[DFT (r2SCAN)] ZrAlSi (No. 63): elastic constant (C44) = 50.3 GPa, elastic constant (C55) = 69.0 GPa, elastic constant (C66) = 96.8 GPa
[DFT (r2SCAN)] SrRh2GaGe (P4/nmm): mean Bader charge (Sr) = 1.39 e, mean Bader charge (Rh) = -0.84 e, mean Bader charge (Ga) = 0.29 e, mean Bader charge (Ge) = 0.01 e
[r2SCAN shifted to the HSE06 gap] La2Ag2O2SeS (P4mm): refractive index at long wavelengths = 2.51, electronic permittivity = 6.30, refractive index at 589 nm = 2.71, birefringence at long wavelengths = 0.015, birefringence at 589 nm = 0.014, onset of direct absorption at 1 per μm = 2.29 eV
[hybrid DFT (HSE06)] PbYIO₆ (No. 163): theoretical least direct gap = 3.30 eV, theoretical band gap with spin-orbit coupling = 3.19 eV, theoretical least direct gap with spin-orbit coupling = 3.19 eV
[DFT (r2SCAN)] Hf₄Ni₃P₈ (No. 115): states at Fermi level with spin-orbit coupling = 0.28 per eV per atom, cohesive energy with spin-orbit coupling = 5.28 eV/atom
[DFT (r2SCAN)] Tb₉Sb₅O₅ (No. 85): unscreened plasma energy of free electrons = 2.30 eV, least unscreened plasma energy over polarisations = 1.08 eV, lowest plasmon = 1.07 eV, width of clear window above plasmon = 0.00 eV, sunlight absorbed by an opaque piece = 66 %, daylight through a 10 nm film = 45 %
[r2SCAN+U shifted to the HSE06 gap] Fr₃MnF₆ (No. 139): refractive index at long wavelengths = 1.56, electronic permittivity = 2.44, refractive index at 589 nm = 1.57, birefringence at long wavelengths = 0.039, birefringence at 589 nm = 0.043, Abbe number = 63
[r2SCAN+rVV10] bobierrite (Mg₃(PO₄)₂·8H₂O): mean Bader basin volume (Mg) = 4.6 Å³, mean Bader basin volume (H) = 1.7 Å³, mean Bader basin volume (P) = 2.7 Å³, mean Bader basin volume (O) = 15.7 Å³